First-principles data

rocksalt-structured ZnO with 4.17% of its cation sites taken by Na and 4.17% by In (fully relaxed, single Zn44Na2In2O48 SQS) was studied in r²SCAN+rVV10, where its effective coordination number of Zn equals 5.9, its mean bond length of Zn equals 2.129 Å, its effective coordination number of In equals 6.0, its mean bond length of In equals 2.160 Å, its effective coordination number of Na equals 6.0 and its mean bond length of Na equals 2.269 Å.
Within r²SCAN+rVV10, rock salt-type ZnS:Ca (50% of cations) (fully relaxed, single Zn24Ca24S48 SQS) is found to have an effective coordination number of Zn of 4.4, a mean bond length of Zn of 2.477 Å, an effective coordination number of Ca of 5.8, a mean bond length of Ca of 2.788 Å, an effective coordination number of S of 4.7 and a mean bond length of S of 2.605 Å.